Q: What does r2SCAN meta-GGA give for Au₅Zn₅Al₂ (R3̄m)?
A: The N(E_F) is 0.23 per eV per atom.

Q: What does r2SCAN meta-GGA give for Zr₅TiGa₃ (P6₃/mcm)?
A: The N(E_F) is 0.73 per eV per atom.

Q: What does r2SCAN meta-GGA give for ZnIn₂Ga₂ (R3̄m)?
A: The N(E_F) is 0.40 per eV per atom.

Q: What does r2SCAN meta-GGA give for Zr₅AgIn₃ (P6₃/mcm)?
A: The N(E_F) is 0.94 per eV per atom.

Task: estimate the r2SCAN meta-GGA result for ScPt₂Al₄ (Pnma).
Answer: N(E_F) 0.44 per eV per atom

Q: What does r2SCAN meta-GGA give for Ca₃Au₂Sn₃ (Cmcm)?
A: The N(E_F) is 0.35 per eV per atom.

Q: What does r2SCAN meta-GGA give for BaCu₂Ga (R3̄m)?
A: The N(E_F) is 0.45 per eV per atom.

Q: What does r2SCAN meta-GGA give for BaCaAgZn (F-43m)?
A: The N(E_F) is 0.85 per eV per atom.

Task: estimate the r2SCAN meta-GGA result for Sc₄Pt₃Al₁₆ (P4/mmm).
Answer: N(E_F) 0.20 per eV per atom

Q: What does r2SCAN meta-GGA give for SrMg₂SnGe (I4mm)?
A: The N(E_F) is 0.24 per eV per atom.

Task: estimate the r2SCAN meta-GGA result for CaPd6Bi2 (P-3m1).
Answer: N(E_F) 0.49 per eV per atom

Q: What does r2SCAN+rVV10 give for CsPaSe2 (P21/m)?
A: The N(E_F) is 0.50 per eV per atom.

Q: What does r2SCAN meta-GGA give for Y₂Sc₂Ga₂O (I4/mmm)?
A: The N(E_F) is 0.21 per eV per atom.

Q: What does r2SCAN meta-GGA give for Sr₂ZnRuO₆ (P2₁/c)?
A: The N(E_F) is 0.47 per eV per atom.

Task: estimate the r2SCAN meta-GGA result for rock-salt TiC (Fm-3m).
Answer: N(E_F) 0.12 per eV per atom

Task: estimate the r2SCAN meta-GGA result for Hf₆CuIn₂ (P6̄2m).
Answer: N(E_F) 0.71 per eV per atom

Task: estimate the r2SCAN meta-GGA result for Ca3Au2In9 (Immm).
Answer: N(E_F) 0.28 per eV per atom

Task: estimate the r2SCAN meta-GGA result for ScTi₂SnN (P4/mmm).
Answer: N(E_F) 0.77 per eV per atom

Q: What does r2SCAN meta-GGA give for MgNi3Zn4 (P4/mmm)?
A: The N(E_F) is 0.42 per eV per atom.

Q: What does r2SCAN meta-GGA give for Sc₂VIr₅B₂ (P4/mbm)?
A: The N(E_F) is 0.24 per eV per atom.

Task: estimate the r2SCAN meta-GGA result for LaRh₂Al₉ (I4₁/amd).
Answer: N(E_F) 0.38 per eV per atom

Q: What does r2SCAN meta-GGA give for Ti₆GeSb₂ (P6̄2m)?
A: The N(E_F) is 0.37 per eV per atom.

Q: What does r2SCAN meta-GGA give for Sr₂Rh₄InGe₃ (P4̄m2)?
A: The N(E_F) is 0.46 per eV per atom.

Q: What does r2SCAN meta-GGA give for CaMgP (I4/mmm)?
A: The N(E_F) is 0.089 per eV per atom.

Q: What does r2SCAN meta-GGA give for SrAg₄In₆ (P6̄m2)?
A: The N(E_F) is 0.38 per eV per atom.

Q: What does r2SCAN meta-GGA give for SrIn2Ga2 (I4/mmm)?
A: The N(E_F) is 0.27 per eV per atom.

Task: estimate the r2SCAN meta-GGA result for Hf₄Ni₂AsP (Pm).
Answer: N(E_F) 0.52 per eV per atom

Task: estimate the r2SCAN meta-GGA result for Ca2Ag2Ge (C2/m).
Answer: N(E_F) 0.65 per eV per atom

Q: What does r2SCAN meta-GGA give for Sc₄Ni₃Au (R3̄m)?
A: The N(E_F) is 0.64 per eV per atom.

Task: estimate the r2SCAN meta-GGA result for Co3Rh2Ir4 (C2/m).
Answer: N(E_F) 0.97 per eV per atom

Task: estimate the r2SCAN meta-GGA result for ZrNiRhAl (F-43m).
Answer: N(E_F) 0.22 per eV per atom

Task: estimate the r2SCAN meta-GGA result for DyAlGe (Cmcm).
Answer: N(E_F) 0.26 per eV per atom